Relaxed structures from a DFT study of atomic H adsorbed on Ir(111) precovered with 2.9 I per nm²

They can include metastable forms and reference structures, such as a clean host or a free molecule. Learned potentials proposed many of the starting structures, and made any amorphous part.

A slab (HI3Ir96), relaxed in rev-vdW-DF2 with the first 64 atoms held:
100
Lattice="10.9144 0 0 -5.4572 9.4522 0 0 0 27.5" pbc="T T F"
Ir 1.364 0.788 6
Ir 4.093 0.788 6
Ir 6.822 0.788 6
Ir 9.55 0.788 6
Ir 0 3.151 6
Ir 2.729 3.151 6
Ir 5.457 3.151 6
Ir 8.186 3.151 6
Ir -1.364 5.514 6
Ir 1.364 5.514 6
Ir 4.093 5.514 6
Ir 6.822 5.514 6
Ir -2.729 7.877 6
Ir 0 7.877 6
Ir 2.729 7.877 6
Ir 5.457 7.877 6
Ir 0 0 8.228
Ir 2.729 0 8.228
Ir 5.457 0 8.228
Ir 8.186 0 8.228
Ir -1.364 2.363 8.228
Ir 1.364 2.363 8.228
Ir 4.093 2.363 8.228
Ir 6.822 2.363 8.228
Ir -2.729 4.726 8.228
Ir 0 4.726 8.228
Ir 2.729 4.726 8.228
Ir 5.457 4.726 8.228
Ir -4.093 7.089 8.228
Ir -1.364 7.089 8.228
Ir 1.364 7.089 8.228
Ir 4.093 7.089 8.228
Ir 0 1.575 10.456
Ir 2.729 1.575 10.456
Ir 5.457 1.575 10.456
Ir 8.186 1.575 10.456
Ir -1.364 3.938 10.456
Ir 1.364 3.938 10.456
Ir 4.093 3.938 10.456
Ir 6.822 3.938 10.456
Ir -2.729 6.301 10.456
Ir 0 6.301 10.456
Ir 2.729 6.301 10.456
Ir 5.457 6.301 10.456
Ir -4.093 8.665 10.456
Ir -1.364 8.665 10.456
Ir 1.364 8.665 10.456
Ir 4.093 8.665 10.456
Ir 1.364 0.788 12.684
Ir 4.093 0.788 12.684
Ir 6.822 0.788 12.684
Ir 9.55 0.788 12.684
Ir 0 3.151 12.684
Ir 2.729 3.151 12.684
Ir 5.457 3.151 12.684
Ir 8.186 3.151 12.684
Ir -1.364 5.514 12.684
Ir 1.364 5.514 12.684
Ir 4.093 5.514 12.684
Ir 6.822 5.514 12.684
Ir -2.729 7.877 12.684
Ir 0 7.877 12.684
Ir 2.729 7.877 12.684
Ir 5.457 7.877 12.684
Ir 5.474 0.001 14.948
Ir 10.912 0.002 14.945
Ir -1.359 2.359 14.899
Ir 1.367 2.36 14.893
Ir 4.098 2.358 14.897
Ir 6.824 2.362 14.896
Ir 0.007 4.723 14.896
Ir 5.464 4.724 14.897
Ir 8.193 4.711 14.948
Ir -4.088 7.085 14.893
Ir -1.361 7.087 14.887
Ir 1.37 7.085 14.896
Ir 4.097 7.089 14.893
Ir 2.735 9.449 14.899
Ir -2.722 9.45 14.893
Ir 2.738 4.72 14.963
Ir 0.019 1.531 17.105
Ir 5.464 1.533 17.104
Ir 2.739 1.55 17.066
Ir 8.198 1.568 17.064
Ir 1.401 3.946 17.103
Ir 4.08 3.946 17.109
Ir -1.381 3.958 17.11
Ir 6.861 3.954 17.104
Ir -2.717 6.286 17.105
Ir -0.008 6.306 17.065
Ir 2.741 6.266 17.103
Ir 5.484 6.305 17.065
Ir -4.087 8.661 17.107
Ir -1.345 8.662 17.105
Ir 1.339 8.669 17.11
Ir 4.141 8.67 17.105
H -2.734 7.88 18.158
I 0.007 3.143 19.333
I 5.471 3.143 19.335
I 2.738 7.875 19.333

A slab (HI3Ir96), relaxed in rev-vdW-DF2 with the first 64 atoms held:
100
Lattice="10.9144 0 0 -5.4572 9.4522 0 0 0 27.5" pbc="T T F"
Ir 1.364 0.788 6
Ir 4.093 0.788 6
Ir 6.822 0.788 6
Ir 9.55 0.788 6
Ir 0 3.151 6
Ir 2.729 3.151 6
Ir 5.457 3.151 6
Ir 8.186 3.151 6
Ir -1.364 5.514 6
Ir 1.364 5.514 6
Ir 4.093 5.514 6
Ir 6.822 5.514 6
Ir -2.729 7.877 6
Ir 0 7.877 6
Ir 2.729 7.877 6
Ir 5.457 7.877 6
Ir 0 0 8.228
Ir 2.729 0 8.228
Ir 5.457 0 8.228
Ir 8.186 0 8.228
Ir -1.364 2.363 8.228
Ir 1.364 2.363 8.228
Ir 4.093 2.363 8.228
Ir 6.822 2.363 8.228
Ir -2.729 4.726 8.228
Ir 0 4.726 8.228
Ir 2.729 4.726 8.228
Ir 5.457 4.726 8.228
Ir -4.093 7.089 8.228
Ir -1.364 7.089 8.228
Ir 1.364 7.089 8.228
Ir 4.093 7.089 8.228
Ir 0 1.575 10.456
Ir 2.729 1.575 10.456
Ir 5.457 1.575 10.456
Ir 8.186 1.575 10.456
Ir -1.364 3.938 10.456
Ir 1.364 3.938 10.456
Ir 4.093 3.938 10.456
Ir 6.822 3.938 10.456
Ir -2.729 6.301 10.456
Ir 0 6.301 10.456
Ir 2.729 6.301 10.456
Ir 5.457 6.301 10.456
Ir -4.093 8.665 10.456
Ir -1.364 8.665 10.456
Ir 1.364 8.665 10.456
Ir 4.093 8.665 10.456
Ir 1.364 0.788 12.684
Ir 4.093 0.788 12.684
Ir 6.822 0.788 12.684
Ir 9.55 0.788 12.684
Ir 0 3.151 12.684
Ir 2.729 3.151 12.684
Ir 5.457 3.151 12.684
Ir 8.186 3.151 12.684
Ir -1.364 5.514 12.684
Ir 1.364 5.514 12.684
Ir 4.093 5.514 12.684
Ir 6.822 5.514 12.684
Ir -2.729 7.877 12.684
Ir 0 7.877 12.684
Ir 2.729 7.877 12.684
Ir 5.457 7.877 12.684
Ir 0.001 -0.001 14.896
Ir 2.735 0.015 14.914
Ir 5.463 0.002 14.89
Ir 8.194 0.003 14.897
Ir -1.363 2.376 14.923
Ir 1.359 2.352 14.925
Ir 4.101 2.365 14.895
Ir 6.841 2.359 14.925
Ir 0.014 4.715 14.929
Ir 2.739 4.718 14.897
Ir 5.454 4.708 14.918
Ir 8.187 4.72 14.908
Ir -4.071 7.074 14.911
Ir -1.362 7.076 14.896
Ir 1.354 7.08 14.912
Ir 4.102 7.1 14.916
Ir 2.754 1.513 17.109
Ir 5.479 1.537 17.07
Ir 0.036 1.565 17.092
Ir 8.148 1.578 17.108
Ir -1.359 3.914 17.092
Ir 1.365 3.952 17.095
Ir 4.132 3.962 17.097
Ir -2.766 6.326 17.106
Ir 0.055 6.331 17.11
Ir 2.747 6.321 17.07
Ir 5.461 6.302 17.075
Ir -4.063 8.643 17.07
Ir 4.107 8.604 17.105
Ir -1.345 8.677 17.074
Ir 1.351 8.652 17.072
Ir 6.808 3.931 17.15
H 6.751 3.897 18.752
I 9.562 0.763 19.32
I 2.756 3.156 19.321
I -1.342 5.536 19.317

A slab (HI3Ir96), relaxed in rev-vdW-DF2 with the first 64 atoms held:
100
Lattice="10.9144 0 0 -5.4572 9.4522 0 0 0 27.5" pbc="T T F"
Ir 1.364 0.788 6
Ir 4.093 0.788 6
Ir 6.822 0.788 6
Ir 9.55 0.788 6
Ir 0 3.151 6
Ir 2.729 3.151 6
Ir 5.457 3.151 6
Ir 8.186 3.151 6
Ir -1.364 5.514 6
Ir 1.364 5.514 6
Ir 4.093 5.514 6
Ir 6.822 5.514 6
Ir -2.729 7.877 6
Ir 0 7.877 6
Ir 2.729 7.877 6
Ir 5.457 7.877 6
Ir 0 0 8.228
Ir 2.729 0 8.228
Ir 5.457 0 8.228
Ir 8.186 0 8.228
Ir -1.364 2.363 8.228
Ir 1.364 2.363 8.228
Ir 4.093 2.363 8.228
Ir 6.822 2.363 8.228
Ir -2.729 4.726 8.228
Ir 0 4.726 8.228
Ir 2.729 4.726 8.228
Ir 5.457 4.726 8.228
Ir -4.093 7.089 8.228
Ir -1.364 7.089 8.228
Ir 1.364 7.089 8.228
Ir 4.093 7.089 8.228
Ir 0 1.575 10.456
Ir 2.729 1.575 10.456
Ir 5.457 1.575 10.456
Ir 8.186 1.575 10.456
Ir -1.364 3.938 10.456
Ir 1.364 3.938 10.456
Ir 4.093 3.938 10.456
Ir 6.822 3.938 10.456
Ir -2.729 6.301 10.456
Ir 0 6.301 10.456
Ir 2.729 6.301 10.456
Ir 5.457 6.301 10.456
Ir -4.093 8.665 10.456
Ir -1.364 8.665 10.456
Ir 1.364 8.665 10.456
Ir 4.093 8.665 10.456
Ir 1.364 0.788 12.684
Ir 4.093 0.788 12.684
Ir 6.822 0.788 12.684
Ir 9.55 0.788 12.684
Ir 0 3.151 12.684
Ir 2.729 3.151 12.684
Ir 5.457 3.151 12.684
Ir 8.186 3.151 12.684
Ir -1.364 5.514 12.684
Ir 1.364 5.514 12.684
Ir 4.093 5.514 12.684
Ir 6.822 5.514 12.684
Ir -2.729 7.877 12.684
Ir 0 7.877 12.684
Ir 2.729 7.877 12.684
Ir 5.457 7.877 12.684
Ir 5.457 0.004 14.945
Ir -1.357 2.355 14.896
Ir 1.364 2.357 14.899
Ir 4.1 2.36 14.9
Ir 6.827 2.357 14.898
Ir 0.006 4.721 14.897
Ir 2.739 4.71 14.944
Ir 5.463 4.728 14.9
Ir -4.09 7.088 14.895
Ir -1.362 7.089 14.893
Ir 1.371 7.086 14.886
Ir 4.099 7.095 14.889
Ir -2.727 9.447 14.905
Ir 2.742 9.45 14.896
Ir -2.72 4.722 14.962
Ir -5.445 9.449 14.952
Ir 0.009 1.54 17.099
Ir 5.481 1.527 17.106
Ir 8.194 1.546 17.064
Ir 2.743 1.57 17.063
Ir -1.377 3.948 17.106
Ir 6.858 3.947 17.102
Ir 1.408 3.962 17.108
Ir 4.073 3.965 17.109
Ir -2.717 6.267 17.102
Ir 0.04 6.313 17.065
Ir 2.734 6.314 17.074
Ir 5.443 6.307 17.063
Ir 1.39 8.643 17.078
Ir -4.112 8.67 17.105
Ir -1.307 8.669 17.106
Ir 4.085 8.647 17.177
H 4.127 8.653 18.777
I 0.014 3.148 19.332
I 5.469 3.146 19.328
I -2.716 7.874 19.33

A slab (HI3Ir96), relaxed in rev-vdW-DF2 with the first 64 atoms held:
100
Lattice="10.9144 0 0 -5.4572 9.4522 0 0 0 27.5" pbc="T T F"
Ir 1.364 0.788 6
Ir 4.093 0.788 6
Ir 6.822 0.788 6
Ir 9.55 0.788 6
Ir 0 3.151 6
Ir 2.729 3.151 6
Ir 5.457 3.151 6
Ir 8.186 3.151 6
Ir -1.364 5.514 6
Ir 1.364 5.514 6
Ir 4.093 5.514 6
Ir 6.822 5.514 6
Ir -2.729 7.877 6
Ir 0 7.877 6
Ir 2.729 7.877 6
Ir 5.457 7.877 6
Ir 0 0 8.228
Ir 2.729 0 8.228
Ir 5.457 0 8.228
Ir 8.186 0 8.228
Ir -1.364 2.363 8.228
Ir 1.364 2.363 8.228
Ir 4.093 2.363 8.228
Ir 6.822 2.363 8.228
Ir -2.729 4.726 8.228
Ir 0 4.726 8.228
Ir 2.729 4.726 8.228
Ir 5.457 4.726 8.228
Ir -4.093 7.089 8.228
Ir -1.364 7.089 8.228
Ir 1.364 7.089 8.228
Ir 4.093 7.089 8.228
Ir 0 1.575 10.456
Ir 2.729 1.575 10.456
Ir 5.457 1.575 10.456
Ir 8.186 1.575 10.456
Ir -1.364 3.938 10.456
Ir 1.364 3.938 10.456
Ir 4.093 3.938 10.456
Ir 6.822 3.938 10.456
Ir -2.729 6.301 10.456
Ir 0 6.301 10.456
Ir 2.729 6.301 10.456
Ir 5.457 6.301 10.456
Ir -4.093 8.665 10.456
Ir -1.364 8.665 10.456
Ir 1.364 8.665 10.456
Ir 4.093 8.665 10.456
Ir 1.364 0.788 12.684
Ir 4.093 0.788 12.684
Ir 6.822 0.788 12.684
Ir 9.55 0.788 12.684
Ir 0 3.151 12.684
Ir 2.729 3.151 12.684
Ir 5.457 3.151 12.684
Ir 8.186 3.151 12.684
Ir -1.364 5.514 12.684
Ir 1.364 5.514 12.684
Ir 4.093 5.514 12.684
Ir 6.822 5.514 12.684
Ir -2.729 7.877 12.684
Ir 0 7.877 12.684
Ir 2.729 7.877 12.684
Ir 5.457 7.877 12.684
Ir 8.198 0.012 14.923
Ir 1.381 2.346 14.921
Ir 6.819 2.348 14.929
Ir -1.361 2.357 14.894
Ir 4.098 2.37 14.922
Ir -2.723 4.719 14.892
Ir -0.01 4.71 14.91
Ir 2.742 4.731 14.893
Ir 5.474 4.719 14.928
Ir -1.361 7.104 14.91
Ir 1.391 7.082 14.911
Ir 4.099 7.092 14.91
Ir 6.807 7.082 14.914
Ir -2.726 9.447 14.897
Ir 0.007 9.448 14.9
Ir 5.455 9.445 14.896
Ir 8.205 1.529 17.103
Ir 0.03 1.557 17.07
Ir 2.686 1.591 17.111
Ir 5.489 1.565 17.092
Ir 1.354 3.932 17.072
Ir 4.09 3.911 17.09
Ir -1.308 3.963 17.104
Ir 6.824 3.952 17.094
Ir -2.709 6.319 17.07
Ir 0.007 6.29 17.072
Ir 2.683 6.316 17.106
Ir 5.513 6.322 17.11
Ir -1.35 8.603 17.105
Ir 1.383 8.639 17.073
Ir -4.096 8.65 17.072
Ir 4.113 8.681 17.16
H 4.115 8.721 18.761
I 4.105 0.759 19.318
I 8.212 3.159 19.321
I 4.082 5.478 19.316

A slab (HI3Ir96), relaxed in rev-vdW-DF2 with the first 64 atoms held:
100
Lattice="10.9144 0 0 -5.4572 9.4522 0 0 0 27.5" pbc="T T F"
Ir 1.364 0.788 6
Ir 4.093 0.788 6
Ir 6.822 0.788 6
Ir 9.55 0.788 6
Ir 0 3.151 6
Ir 2.729 3.151 6
Ir 5.457 3.151 6
Ir 8.186 3.151 6
Ir -1.364 5.514 6
Ir 1.364 5.514 6
Ir 4.093 5.514 6
Ir 6.822 5.514 6
Ir -2.729 7.877 6
Ir 0 7.877 6
Ir 2.729 7.877 6
Ir 5.457 7.877 6
Ir 0 0 8.228
Ir 2.729 0 8.228
Ir 5.457 0 8.228
Ir 8.186 0 8.228
Ir -1.364 2.363 8.228
Ir 1.364 2.363 8.228
Ir 4.093 2.363 8.228
Ir 6.822 2.363 8.228
Ir -2.729 4.726 8.228
Ir 0 4.726 8.228
Ir 2.729 4.726 8.228
Ir 5.457 4.726 8.228
Ir -4.093 7.089 8.228
Ir -1.364 7.089 8.228
Ir 1.364 7.089 8.228
Ir 4.093 7.089 8.228
Ir 0 1.575 10.456
Ir 2.729 1.575 10.456
Ir 5.457 1.575 10.456
Ir 8.186 1.575 10.456
Ir -1.364 3.938 10.456
Ir 1.364 3.938 10.456
Ir 4.093 3.938 10.456
Ir 6.822 3.938 10.456
Ir -2.729 6.301 10.456
Ir 0 6.301 10.456
Ir 2.729 6.301 10.456
Ir 5.457 6.301 10.456
Ir -4.093 8.665 10.456
Ir -1.364 8.665 10.456
Ir 1.364 8.665 10.456
Ir 4.093 8.665 10.456
Ir 1.364 0.788 12.684
Ir 4.093 0.788 12.684
Ir 6.822 0.788 12.684
Ir 9.55 0.788 12.684
Ir 0 3.151 12.684
Ir 2.729 3.151 12.684
Ir 5.457 3.151 12.684
Ir 8.186 3.151 12.684
Ir -1.364 5.514 12.684
Ir 1.364 5.514 12.684
Ir 4.093 5.514 12.684
Ir 6.822 5.514 12.684
Ir -2.729 7.877 12.684
Ir 0 7.877 12.684
Ir 2.729 7.877 12.684
Ir 5.457 7.877 12.684
Ir 4.101 2.343 14.941
Ir 9.557 2.343 14.942
Ir 1.371 2.365 14.9
Ir 6.83 2.373 14.919
Ir -2.725 4.723 14.896
Ir 0.007 4.724 14.888
Ir 2.731 4.72 14.89
Ir 5.465 4.724 14.891
Ir -4.086 7.098 14.922
Ir -1.371 7.077 14.92
Ir 1.372 7.1 14.917
Ir 4.109 7.077 14.921
Ir -2.727 9.449 14.897
Ir 0.008 9.446 14.894
Ir 2.73 9.446 14.894
Ir -5.45 9.451 14.897
Ir -0.02 1.597 17.109
Ir 2.773 1.592 17.105
Ir 5.434 1.59 17.108
Ir 8.232 1.583 17.105
Ir -1.333 3.931 17.073
Ir 1.375 3.935 17.096
Ir 4.087 3.932 17.072
Ir 6.832 3.915 17.086
Ir -2.668 6.306 17.108
Ir -0.007 6.302 17.104
Ir 2.761 6.295 17.105
Ir 5.42 6.312 17.109
Ir -4.08 8.637 17.091
Ir -1.347 8.64 17.068
Ir 1.376 8.621 17.099
Ir 4.1 8.641 17.068
H 1.365 5.529 18.148
I 1.374 0.772 19.328
I 6.83 0.761 19.328
I 6.831 5.487 19.322
